DFT results

compound, case, theory, remark, chemical shift ΔEb of the silicon 2p3/2 binding energy relative to silicon bonded to 3 hydrogen atoms and to silicon in Si2H6 vapour [eV]
α-cristobalite SiO2(101) with 4.9 Q³ silanols/nm², "Si atom (in SiH3; bonded to 3 H, and to O of the surface) of the adsorbed product of the step O-H* + Si2H6 → O-SiH3* + SiH4, coverage = 0.61/nm2", HSE06 ΔSCF on r2SCAN+rVV10 geometries, not checked against measurements; the product may have lower forms, 0.82